{"compound": "orthorhombic Ti3NiPd2Ge3", "space_group": "#38", "system": "+3% uniaxial deformation along [100]", "method": "HSE06 hybrid DFT", "computed band gap [eV]": 0.0}
{"compound": "tetragonal K2Na2OSe", "space_group": "#99", "system": "+1.6% (100) biaxial strain", "method": "r2SCAN meta-GGA", "mean atomic volume [A^3/atom]": 23}
{"compound": "AuInTe2", "space_group": "P1", "method": "r2SCAN meta-GGA", "electron band mass [m₀]": 0.39}
{"compound": "trigonal In4N3P", "space_group": "#156", "method": "DFT (PBEsol)", "remark": "without LO-TO splitting", "top zone-centre optical mode [cm^-1]": 538}